First-principles data

RuOF4* → RuOF3* + F* on Ru(0001) precovered with 23.6 B/nm², slab area 1.02 × 10⁻¹⁴ cm² per cell by harmonic transition-state theory on optB88-vdW//rev-vdW-DF2 (remark: the same calculation in rev-vdW-DF2 missed its lab check on clean surfaces' barriers; the layer has a lower arrangement that the search missed; the search may have missed a lower arrangement of the layer; may be too fast, as any rise to the separated fragments isn't counted) => log10 of the reaction probability per collision from the gas (300 °C) 0.0